Calculated properties

At the r²SCAN level, MgHf<sub>4</sub>N<sub>5</sub> in I4/m, #87 shows a K<sub>0</sub> of 258 GPa. According to r²SCAN, Ta<sub>5</sub>Ge<sub>3</sub> in I4/mcm, #140 has a clean-limit coherence length (r2SCAN) of 696 nm, a r2SCAN London penetration depth λ<sub>L</sub> in the clean limit of 59 nm, a product λ⟨ω²⟩ of EPC constant and mean square phonon frequency of 131.2 meV² and a logarithmic average phonon frequency ω<sub>log</sub> in r2SCAN of 14.8 meV. At the r²SCAN level, Ba<sub>9</sub>In<sub>4</sub> in I4/m, #87 shows a principal plasma energy ratio ħω_p,mid/ħω_p,max of 1, a fraction of incident solar radiation absorbed by a flat surface of 50 %, a visible light transmittance of a film 10 nm thick of 39 %, a Q<sub>LSP</sub> (−ε′/ε″) at 633 nm of 0.10, a reflectance R at λ = 633 nm of 47 % and a difference in reflectivity between polarization directions at a wavelength of 633 nm of 9 points. According to HSE06, La<sub>3</sub>FeO<sub>6</sub> in Cmc2<sub>1</sub>, #36 has a calculated band gap of 4.30 eV. At the GW (G0W0 from r2SCAN) level, Zn<sub>2</sub>GeS<sub>4</sub> in I-4, #82 (start: r²SCAN) shows a calculated band gap of 3.56 eV. At the Boltzmann equation in r2SCAN level, Ho<sub>2</sub>Pt<sub>2</sub>O<sub>7</sub> in Fd-3m, #227 shows a r2SCAN BTE coherent share of κ<sub>lat</sub> at 300 K of 2.00 %, a r2SCAN Boltzmann-transport lattice thermal conductivity anisotropy (highest/lowest direction) at 300 K of 1.00, a minimum over directions of the r2SCAN lattice thermal conductivity (LTC) at 300 K of 17.19 W m⁻¹ K⁻¹, a mean relative spectral width of the phonon modes at 300 K from Boltzmann transport theory at the r²SCAN level of 1.40 % and an average κ<sub>L</sub> at 300 K (BTE, r2SCAN) of 17.19 W m⁻¹ K⁻¹. According to r2SCAN+rVV10, HfRhGa in Pnma has a mass density of 11.78 g/cm^3, a cohesive energy of 6.02 eV/atom and a total DOS at the Fermi energy of 0.455 per eV per atom. At the r²SCAN level, Ho<sub>2</sub>Re<sub>2</sub>C<sub>3</sub> in C2/m, #12 shows an enthalpy of formation of -0.47 eV/atom. At the phonons at Γ and the response to a field (r2SCAN+rVV10) level, GaAlTe<sub>3</sub> in Cc, #9 shows a static dielectric constant ε<sub>s</sub> (AMSET input) of 11.7 and an effective PO phonon energy ħω_PO of 20 meV. According to HSE06+D3, Al<sub>2</sub>BiP in I-42d, #122 has a calculated band gap of 1.41 eV. At the HSE06, with a core hole and no reference level, Mg4VO5 in C2/m (element: O) shows a site-averaged oxygen 1s XPS binding energy by the HSE06 core-hole method of 529.80 eV. At the r²SCAN level, Hf<sub>2</sub>Fe<sub>3</sub>Ir in P6<sub>3</sub>/mmc, #194 shows a mass density of 13.41 g/cm^3, an energy above the lowest-energy combination of other phases of 40 meV per atom, a cohesive energy of 6.11 eV/atom and a total DOS at the Fermi energy of 0.51 per eV per atom.